Calculated properties

When SrAgIn in Imm2 (-2.25% biaxial strain in the (001) plane, other dimensions held) is calculated with r²SCAN, the minimum optical phonon frequency ω_min at the Γ point (imaginary modes negative) is 62.39 cm-1. We ran HISS on InAl₃P₂Sb₂ in Cm and found that its computed bandgap energy is 1.36 eV. When Hf₃Si₂ in P4/mbm ((110) in-plane biaxial strain of -1%) is calculated with LAK, the N(E) within ~0.2 eV of EF is 0.575 states/eV per atom. We ran WC on RbKCaSnO4 in P2/m (remark: doubtful: it includes the strain energy of another functional's geometry) and found that its energy relative to the composition-weighted average of K₂CaSnO₄ and Rb₂CaSnO₄ in their P2/m forms is -12.63 meV atom⁻¹.